| crystal | symmetry | case | method | remark | result |
|---|---|---|---|---|---|
| La3Si6N11(111) | #100 | 2 N termination above 2 Si, from the bulk band edges | DFT (r2SCAN) | - | electron affinity (EA) 2.40 eV |
| Ba5Nb4O15 | #164 | migration of the Ba vacancy, ion charge: 2, path: the easiest that leads in all three directions | r2SCAN on a learned potential's paths | - | migration barrier E_m for 3D percolation 4.55 eV |
| HfSnS3 | Pnma | Ho on Sn's site | r2SCAN+rVV10 with HSE06 band edges | 4f levels left out | (1+/0) charge transition level above the VBM 1.65 eV; (1+/0) charge transition level below the CBM 0.02 eV |
| Nb3Te4 | #176 | neutral vacancy on the Nb sublattice (VNb), at the Nb-rich extreme | r2SCAN+rVV10 | - | defect formation energy without geometry optimisation 1.83 eV; change in net magnetic moment 0.0 Bohr magnetons |